DFT results

Ca2Pd4AuSb3 (space group P-4m2) was studied in r2SCAN meta-GGA, where its zz component of the Au electric-field-gradient tensor in its principal axis system equals 8.18 ×10²¹ V/m² and its asymmetry parameter η of the Au EFG tensor equals 0.00.
Within r²SCAN+rVV10, Sr8Au2N (space group C2/m) is found to have a zz component of the Au electric-field-gradient tensor in its principal axis system of 15.5 ×10²¹ V/m², an asymmetry parameter η of the Au EFG tensor of 0.26, a modulus of the gold nuclear quadrupole coupling e²Qq/h of 205 MHz and a frequency of the uppermost Au NQR line of 104 MHz.
KHgScBr6 (space group P-31c) was studied in r²SCAN+rVV10, where its zz component of the Hg electric-field-gradient tensor in its principal axis system equals 0.95 ×10²¹ V/m² and its asymmetry parameter η of the Hg EFG tensor equals 0.00.
AgAu2Sn6 (space group C2/m) was studied in r2SCAN meta-GGA, where its zz component of the Au electric-field-gradient tensor in its principal axis system equals 1.93 ×10²¹ V/m², its asymmetry parameter η of the Au EFG tensor equals 0.43, its modulus of the gold nuclear quadrupole coupling e²Qq/h equals 25.6 MHz and its frequency of the uppermost Au NQR line equals 13.2 MHz.
Within r2SCAN meta-GGA, BaPt6Ga12 (space group R-3m) is found to have a zz component of the Ba electric-field-gradient tensor in its principal axis system of 0.87 ×10²¹ V/m², a modulus of the barium nuclear quadrupole coupling e²Qq/h of 4.99 MHz, a frequency of the uppermost Ba NQR line of 2.49 MHz, a zz component of the Pt electric-field-gradient tensor in its principal axis system of -4.02 ×10²¹ V/m² and an asymmetry parameter η of the Pt EFG tensor of 0.16.
Within r2SCAN meta-GGA, Mg2PtCu (space group Pmmm) is found to have a zz component of the Pt electric-field-gradient tensor in its principal axis system of -12.0 ×10²¹ V/m² and an asymmetry parameter η of the Pt EFG tensor of 0.63.
PtCu5Zn6 (space group Immm) was studied in r2SCAN meta-GGA, where its zz component of the Pt electric-field-gradient tensor in its principal axis system equals -4.95 ×10²¹ V/m² and its asymmetry parameter η of the Pt EFG tensor equals 0.45.
Ti10PtSb5 (space group I422) was studied in r2SCAN meta-GGA, where its zz component of the Pt electric-field-gradient tensor in its principal axis system equals 15.3 ×10²¹ V/m² and its asymmetry parameter η of the Pt EFG tensor equals 0.00.
Within r2SCAN meta-GGA, Ag3Au4In (space group I4/mmm) is found to have a zz component of the Au electric-field-gradient tensor in its principal axis system of -5.08 ×10²¹ V/m², an asymmetry parameter η of the Au EFG tensor of 0.98, a modulus of the gold nuclear quadrupole coupling e²Qq/h of 67.2 MHz and a frequency of the uppermost Au NQR line of 38.6 MHz.
LaPdAu (space group Cmcm) was studied in r2SCAN meta-GGA, where its zz component of the Au electric-field-gradient tensor in its principal axis system equals -13.9 ×10²¹ V/m², its asymmetry parameter η of the Au EFG tensor equals 0.12, its modulus of the gold nuclear quadrupole coupling e²Qq/h equals 184 MHz and its frequency of the uppermost Au NQR line equals 92.0 MHz.
Sr2PdPt4Sb3 (space group P-4m2) was studied in r2SCAN meta-GGA, where its zz component of the Pd electric-field-gradient tensor in its principal axis system equals 0.54 ×10²¹ V/m².
Sc3IrAg (space group Cmcm) was studied in r2SCAN meta-GGA, where its zz component of the Ir electric-field-gradient tensor in its principal axis system equals -5.39 ×10²¹ V/m², its asymmetry parameter η of the Ir EFG tensor equals 0.06, its modulus of the iridium nuclear quadrupole coupling e²Qq/h equals 106 MHz and its frequency of the uppermost Ir NQR line equals 53.2 MHz.
Within r2SCAN meta-GGA, Y2Pd3AuGe4 (space group P-4m2) is found to have a zz component of the Au electric-field-gradient tensor in its principal axis system of -4.04 ×10²¹ V/m², an asymmetry parameter η of the Au EFG tensor of 0.00, a modulus of the gold nuclear quadrupole coupling e²Qq/h of 53.4 MHz and a frequency of the uppermost Au NQR line of 26.7 MHz.
LaPtCu2 (space group R3m) was studied in r2SCAN meta-GGA, where its zz component of the Pt electric-field-gradient tensor in its principal axis system equals 24.8 ×10²¹ V/m² and its asymmetry parameter η of the Pt EFG tensor equals 0.00.
SrLaPt (space group P4/mmm) was studied in r2SCAN meta-GGA, where its zz component of the Pt electric-field-gradient tensor in its principal axis system equals -23.1 ×10²¹ V/m² and its asymmetry parameter η of the Pt EFG tensor equals 0.00.
Within r2SCAN meta-GGA, Ba2ZrVS6 (space group Fm-3m) is found to have a zz component of the V electric-field-gradient tensor in its principal axis system of -5.97 ×10²¹ V/m², an asymmetry parameter η of the V EFG tensor of 0.00, a modulus of the vanadium nuclear quadrupole coupling e²Qq/h of 7.50 MHz and a frequency of the uppermost V NQR line of 1.61 MHz.
PtCu2Ga2 (space group C2/m) was studied in r2SCAN meta-GGA, where its zz component of the Pt electric-field-gradient tensor in its principal axis system equals -8.78 ×10²¹ V/m² and its asymmetry parameter η of the Pt EFG tensor equals 0.56.
La2Pt2Te (space group P4/mbm) was studied in r²SCAN+rVV10, where its zz component of the Pt electric-field-gradient tensor in its principal axis system equals 26.6 ×10²¹ V/m² and its asymmetry parameter η of the Pt EFG tensor equals 0.44.
Zr5FePt2 (space group Pbam) was studied in r2SCAN meta-GGA, where its zz component of the Pt electric-field-gradient tensor in its principal axis system equals 21.7 ×10²¹ V/m² and its asymmetry parameter η of the Pt EFG tensor equals 0.23.
Within r2SCAN meta-GGA, Hf2AuAl3 (space group R-3m) is found to have a zz component of the Hf electric-field-gradient tensor in its principal axis system of -5.19 ×10²¹ V/m², a modulus of the hafnium nuclear quadrupole coupling e²Qq/h of 423 MHz, a frequency of the uppermost Hf NQR line of 90.7 MHz, a zz component of the Au electric-field-gradient tensor in its principal axis system of 11.1 ×10²¹ V/m² and an asymmetry parameter η of the Au EFG tensor of 0.00.
Within r2SCAN meta-GGA, YPd4Au2 (space group I4/mmm) is found to have a zz component of the Au electric-field-gradient tensor in its principal axis system of -7.37 ×10²¹ V/m², an asymmetry parameter η of the Au EFG tensor of 0.00, a modulus of the gold nuclear quadrupole coupling e²Qq/h of 97.5 MHz and a frequency of the uppermost Au NQR line of 48.8 MHz.
Within r2SCAN meta-GGA, Ca2Au2In3 (space group C2/m) is found to have a zz component of the Au electric-field-gradient tensor in its principal axis system of -6.89 ×10²¹ V/m² and an asymmetry parameter η of the Au EFG tensor of 0.98.
Within r2SCAN meta-GGA, YAuAl4Ge2 (space group R-3m) is found to have a zz component of the Au electric-field-gradient tensor in its principal axis system of 7.72 ×10²¹ V/m², an asymmetry parameter η of the Au EFG tensor of 0.00, a modulus of the gold nuclear quadrupole coupling e²Qq/h of 102 MHz and a frequency of the uppermost Au NQR line of 51.1 MHz.
Rh7PtGa4 (space group P-1) was studied in r2SCAN meta-GGA, where its zz component of the Pt electric-field-gradient tensor in its principal axis system equals -4.81 ×10²¹ V/m² and its asymmetry parameter η of the Pt EFG tensor equals 0.61.